First-principles data

Crystal  Space group  System  Theory  Result
orthorhombic CsHO  Cmc2_1  +3% biaxial strain in the (001) plane  r²SCAN+D3(BJ)  E_strain 3.234 meV per atom; mean in-plane stress (negative in compression) 0.915 GPa
wurtzite InSb  -  +3.6% shear strain between [1-100] and [0001]  PET-OMat-S (machine-learned potential)  E_strain 2.424 meV per atom; shear stress 0.580 GPa
orthorhombic Cd2Zn3S2Se3  Imm2  +1.5% biaxial strain in the (001) plane, other dimensions held  GGA-PBEsol  E_strain 4.254 meV per atom; mean in-plane stress (negative in compression) 1.900 GPa
2H-SiC  -  +3.6% shear strain between [11-20] and [1-100]  r²SCAN  E_strain 8.965 meV per atom; shear stress 7.724 GPa